{"formula": "Mg3Zn5O8", "sg": "Pm", "case": "neutral Mg vacancy (site 3 of 3), 32-atom cell", "xc": "DFT-PBE", "M_tot per cell [μB]": 1.957, "maximum site-projected spin moment [μB]": 0.313}